Calculated properties

Compound; Space group; Case; Method; Remark; Result
zinc blende InP; -; Ni at the In position (Ni_In), charge -1, 2 unpaired electrons, no free-carrier scattering, 1e20 defects/cm³; r2SCAN + T-matrix and Boltzmann transport; "this method missed its lab check on dopants that give free carriers; the defect's scattering is probably a little low; leaves out scattering by the defect's spin or reorientation"; "κ_lat at 300 K with boundary scattering (L = 20 nm) 3.47 W m-1 K-1; κ_lat at 300 K with boundary scattering (L = 100 nm) 6.64 W m-1 K-1; κ_lat at 300 K with boundary scattering (L = 1000 nm) 10.6 W m-1 K-1"
4H-SiC; -; H at the C position (H_C), 4H polytype, quasi-cubic (k) C site, charge -1, H relaxed off the site, no free-carrier scattering, averaged over directions; HSE06 (partly with r2SCAN force constants) + T-matrix and Boltzmann transport; "the same calculation in r2SCAN missed its lab check on dopants that give free carriers; the defect's scattering is probably a little low; from a small supercell, whose images affect the defect strongly; rough, as an atom is too loosely held to be harmonic"; "lattice thermal conductivity (LTC) with 1 × 10^17 defects/cm^3 at T = 300 K 463 W m-1 K-1; lattice thermal conductivity κL (300 K, 1e18 defects/cm³) 418 W m-1 K-1; κL at 300 K with 1 × 10¹⁹ defects/cm³ 271 W m-1 K-1; lattice thermal conductivity at 300 K for a defect concentration of 1 × 10²⁰ cm⁻³ 95.3 W m-1 K-1"
cubic ZnTe; -; Ga at the Zn position (Ga_Zn), charge +1, no free-carrier scattering, 1e20 defects/cm³; HSE06 (partly with r2SCAN force constants) + T-matrix and Boltzmann transport; "the same calculation in r2SCAN missed its lab check on dopants that give free carriers; the defect's scattering is probably a little low"; "κ_lat at 300 K with boundary scattering (L = 20 nm) 2.81 W m-1 K-1; κ_lat at 300 K with boundary scattering (L = 100 nm) 6.01 W m-1 K-1; κ_lat at 300 K with boundary scattering (L = 1000 nm) 11.8 W m-1 K-1"
rutile GeO2; P4_2/mnm; interstitial Al (Al_i), charge +3, no free-carrier scattering, 1e20 defects/cm³, averaged over directions; r2SCAN + T-matrix and Boltzmann transport; "this method missed its lab check on dopants that give free carriers; the defect's scattering is probably a little low"; "κ_lat at 300 K with boundary scattering (L = 20 nm) 11.0 W m-1 K-1; κ_lat at 300 K with boundary scattering (L = 100 nm) 16.8 W m-1 K-1; κ_lat at 300 K with boundary scattering (L = 1000 nm) 24.1 W m-1 K-1"
monoclinic HfO2; -; interstitial Mg (Mg_i), charge +2, no free-carrier scattering, 1e20 defects/cm³, averaged over directions; HSE06 (partly with r2SCAN force constants) + T-matrix and Boltzmann transport; "the same calculation in r2SCAN missed its lab check on dopants that give free carriers; the defect's scattering is probably a little low; the host's anharmonic force constants fit less well than usual"; κL (300 K, massless defect, IFC perturbation only) 10.8 W m-1 K-1
zinc blende GeSi; -; interstitial Cr (Cr_i), ordered model, charge +1, 5 unpaired electrons, no free-carrier scattering; r2SCAN + T-matrix and Boltzmann transport; "this method missed its lab check on dopants that give free carriers; leaves out scattering by the defect's spin or reorientation; the real, disordered material conducts heat much less well"; "lattice thermal conductivity (LTC) with 1 × 10^17 defects/cm^3 at T = 300 K 127 W m-1 K-1; lattice thermal conductivity κL (300 K, 1e18 defects/cm³) 125 W m-1 K-1; κL at 300 K with 1 × 10¹⁹ defects/cm³ 108 W m-1 K-1; lattice thermal conductivity at 300 K for a defect concentration of 1 × 10²⁰ cm⁻³ 60.7 W m-1 K-1; lattice thermal conductivity κL (300 K, 1e21 defects/cm³) 24.1 W m-1 K-1"
α-GaN; -; B at the N position (B_N), charge -1, 1 unpaired electron, no free-carrier scattering, 1e20 defects/cm³; r2SCAN + T-matrix and Boltzmann transport; "this method missed its lab check on dopants that give free carriers; the defect's scattering is probably a little low; leaves out scattering by the defect's spin or reorientation; the change in the bonds probably reaches beyond the atoms calculated"; "lattice thermal conductivity perpendicular to the c axis at 300 K 101 W m-1 K-1; lattice thermal conductivity along the c axis at 300 K 104 W m-1 K-1"
ZnInGaO4; R3m; Gd at the Zn position (Gd_Zn), ordered model, charge +1, no free-carrier scattering, 1e20 defects/cm³, averaged over directions; r2SCAN + T-matrix and Boltzmann transport; "this method missed its lab check on dopants that give free carriers; the real, disordered material conducts heat much less well"; phonon thermal conductivity at 300 K with the defect's mass mismatch but unchanged force constants 19.7 W m-1 K-1
wurtzite BeO; -; Ga at the Be position (Ga_Be), charge -1, no free-carrier scattering, averaged over directions; HSE06 (partly with r2SCAN force constants) + T-matrix and Boltzmann transport; "the same calculation in r2SCAN missed its lab check on dopants that give free carriers; the defect's scattering is probably a little low"; "lattice thermal conductivity (LTC) with 1 × 10^17 defects/cm^3 at T = 300 K 381 W m-1 K-1; lattice thermal conductivity κL (300 K, 1e18 defects/cm³) 369 W m-1 K-1; κL at 300 K with 1 × 10¹⁹ defects/cm³ 294 W m-1 K-1; lattice thermal conductivity at 300 K for a defect concentration of 1 × 10²⁰ cm⁻³ 115 W m-1 K-1; lattice thermal conductivity κL (300 K, 1e21 defects/cm³) 26.8 W m-1 K-1"
wurtzite AlN; P6_3mc; Co at the Al position (Co_Al), charge +2, no free-carrier scattering, 1e20 defects/cm³, averaged over directions; PBEsol (partly with r2SCAN force constants) + T-matrix and Boltzmann transport; "the same calculation in r2SCAN missed its lab check on dopants that give free carriers; the defect's scattering is probably a little low; from a small supercell, whose images affect the defect strongly"; phonon thermal conductivity at 300 K with defect-induced force-constant changes but no mass difference 217 W m-1 K-1
hexagonal InN; -; vanadium at the In position, charge +2, no free-carrier scattering, 1e20 defects/cm³; r2SCAN + T-matrix and Boltzmann transport; "this method missed its lab check on dopants that give free carriers; the defect's scattering is probably a little low; the change in the bonds probably reaches beyond the atoms calculated"; "lattice thermal conductivity perpendicular to the c axis at 300 K 57.2 W m-1 K-1; lattice thermal conductivity along the c axis at 300 K 60.9 W m-1 K-1"
beta-Si3N4; P63/m; P on Si's site, charge -3, P relaxed off the site, like an interstitial beside a vacancy, no free-carrier scattering, averaged over directions; r2SCAN + T-matrix and Boltzmann transport; "this method missed its lab check on dopants that give free carriers; the defect's scattering is probably a little low; may not be converged in the phonon mesh; this method makes the pure crystal's conductivity far too high"; "lattice thermal conductivity (LTC) with 1 × 10^17 defects/cm^3 at T = 300 K 204 W m-1 K-1; lattice thermal conductivity κL (300 K, 1e18 defects/cm³) 199 W m-1 K-1; κL at 300 K with 1 × 10¹⁹ defects/cm³ 162 W m-1 K-1; lattice thermal conductivity at 300 K for a defect concentration of 1 × 10²⁰ cm⁻³ 84.2 W m-1 K-1; lattice thermal conductivity κL (300 K, 1e21 defects/cm³) 34.2 W m-1 K-1"
AlSb; F-43m; N at the Sb position (N_Sb), charge -1, 1 unpaired electron, no free-carrier scattering, 1e20 defects/cm³; r2SCAN + T-matrix and Boltzmann transport; "this method missed its lab check on dopants that give free carriers; the defect's scattering is probably a little low; leaves out scattering by the defect's spin or reorientation"; "κ_lat at 300 K with boundary scattering (L = 20 nm) 3.94 W m-1 K-1; κ_lat at 300 K with boundary scattering (L = 100 nm) 7.77 W m-1 K-1; κ_lat at 300 K with boundary scattering (L = 1000 nm) 14.4 W m-1 K-1"
diamond cubic Si; Fd-3m; K on Si's site, neutral, 1 unpaired electron, K relaxed off the site, 1e20 defects/cm³; HSE06 (partly with r2SCAN force constants) + T-matrix and Boltzmann transport; "the same calculation in r2SCAN missed its lab check; leaves out scattering by the defect's spin or reorientation; from a small supercell, whose images affect the defect strongly; rough, as an atom is too loosely held to be harmonic"; "κ_lat at 300 K with boundary scattering (L = 20 nm) 11.6 W m-1 K-1; κ_lat at 300 K with boundary scattering (L = 100 nm) 19.2 W m-1 K-1; κ_lat at 300 K with boundary scattering (L = 1000 nm) 26.5 W m-1 K-1"
cubic indium(III) arsenide; F-43m; bromine replacing arsenic, defects of charge +2 at 1 × 10²⁰ cm⁻³, no scattering by free electrons or holes; r2SCAN + T-matrix and Boltzmann transport; "this method missed its lab check on dopants that give free carriers; the defect's scattering is probably a little low; the host's gap nearly or wholly closes in this functional"; phonon thermal conductivity at 300 K with defect-induced force-constant changes but no mass difference 12.8 W m-1 K-1
zinc blende BN; -; La at the B position (La_B), charge +2, no free-carrier scattering; r2SCAN + T-matrix and Boltzmann transport; "this method missed its lab check on dopants that give free carriers; the defect's scattering is probably a little low; rough, as it's largely extrapolated to long waves"; lattice thermal conductivity κL (300 K, 1e21 defects/cm³) 59.1 W m-1 K-1
monoclinic Ga2O3; -; Ni at the Ga position (Ni_Ga), octahedral Ga site, charge +1, no free-carrier scattering, 1e20 defects/cm³, averaged over directions; PBEsol (partly with r2SCAN force constants) + T-matrix and Boltzmann transport; "the same calculation in r2SCAN missed its lab check on dopants that give free carriers; the defect's scattering is probably a little low; the change in the bonds probably reaches beyond the atoms calculated"; phonon thermal conductivity at 300 K with defect-induced force-constant changes but no mass difference 15.9 W m-1 K-1
cubic In2O3; -; Se at the O position (Se_O), charge +4, Se relaxed off the site, like an interstitial beside a vacancy, no free-carrier scattering; r2SCAN + T-matrix and Boltzmann transport; "this method missed its lab check on dopants that give free carriers; the defect's scattering is probably a little low"; "lattice thermal conductivity (LTC) with 1 × 10^17 defects/cm^3 at T = 300 K 13.4 W m-1 K-1; lattice thermal conductivity κL (300 K, 1e18 defects/cm³) 13.2 W m-1 K-1; κL at 300 K with 1 × 10¹⁹ defects/cm³ 11.8 W m-1 K-1; lattice thermal conductivity at 300 K for a defect concentration of 1 × 10²⁰ cm⁻³ 7.47 W m-1 K-1"
C; Fd-3m; Zn on C's site, neutral, 2 unpaired electrons; HSE06 (partly with r2SCAN force constants) + T-matrix and Boltzmann transport; "the same calculation in r2SCAN missed its lab check; leaves out scattering by the defect's spin or reorientation; rough, as it's largely extrapolated to long waves; rough, as its spin state depends on the k-points"; lattice thermal conductivity κL (300 K, 1e21 defects/cm³) 78.7 W m-1 K-1
wurtzite ZnO; -; Sb at the Zn position (Sb_Zn), charge +2, 1 unpaired electron, no free-carrier scattering, 1e20 defects/cm³; r2SCAN + T-matrix and Boltzmann transport; "this method missed its lab check on dopants that give free carriers; the defect's scattering is probably a little low; leaves out scattering by the defect's spin or reorientation"; "lattice thermal conductivity perpendicular to the c axis at 300 K 18.3 W m-1 K-1; lattice thermal conductivity along the c axis at 300 K 20.0 W m-1 K-1"
diamond-cubic Ge; -; substitutional Ir dopant (Ir_Ge), charge -1, no free-carrier scattering, 1e20 defects/cm³; PBEsol (partly with r2SCAN force constants) + T-matrix and Boltzmann transport; "the same calculation in r2SCAN missed its lab check on dopants that give free carriers; rough, as its electronic state depends on the k-points; the host's gap nearly or wholly closes in this functional; the force constants are rough; sensitive to a small gap between the defect's levels"; "κ_lat at 300 K with boundary scattering (L = 20 nm) 5.33 W m-1 K-1; κ_lat at 300 K with boundary scattering (L = 100 nm) 8.96 W m-1 K-1; κ_lat at 300 K with boundary scattering (L = 1000 nm) 11.9 W m-1 K-1"
c-BAs; -; interstitial Co (Co_i), charge +1, 2 unpaired electrons, no free-carrier scattering; PBEsol (partly with r2SCAN force constants) + T-matrix and Boltzmann transport; "the same calculation in r2SCAN missed its lab check on dopants that give free carriers; leaves out scattering by the defect's spin or reorientation; from a small supercell, whose images affect the defect strongly"; "lattice thermal conductivity (LTC) with 1 × 10^17 defects/cm^3 at T = 300 K 1230 W m-1 K-1; lattice thermal conductivity κL (300 K, 1e18 defects/cm³) 1040 W m-1 K-1; κL at 300 K with 1 × 10¹⁹ defects/cm³ 483 W m-1 K-1; lattice thermal conductivity at 300 K for a defect concentration of 1 × 10²⁰ cm⁻³ 153 W m-1 K-1; lattice thermal conductivity κL (300 K, 1e21 defects/cm³) 63.1 W m-1 K-1"
α-Al2O3; -; As at the O position (As_O), neutral, 1 unpaired electron, 1e20 defects/cm³, averaged over directions; HSE06 (partly with r2SCAN force constants) + T-matrix and Boltzmann transport; "the same calculation in r2SCAN missed its lab check; leaves out scattering by the defect's spin or reorientation"; "κ_lat at 300 K with boundary scattering (L = 20 nm) 9.78 W m-1 K-1; κ_lat at 300 K with boundary scattering (L = 100 nm) 14.4 W m-1 K-1; κ_lat at 300 K with boundary scattering (L = 1000 nm) 20.4 W m-1 K-1"
MgO; Fm-3m; interstitial Al (Al_i), charge +1, no free-carrier scattering, 1e20 defects/cm³; HSE06 (partly with r2SCAN force constants) + T-matrix and Boltzmann transport; "the same calculation in r2SCAN missed its lab check on dopants that give free carriers; the defect's scattering is probably a little low"; "κ_lat at 300 K with boundary scattering (L = 20 nm) 12.9 W m-1 K-1; κ_lat at 300 K with boundary scattering (L = 100 nm) 17.9 W m-1 K-1; κ_lat at 300 K with boundary scattering (L = 1000 nm) 23.2 W m-1 K-1"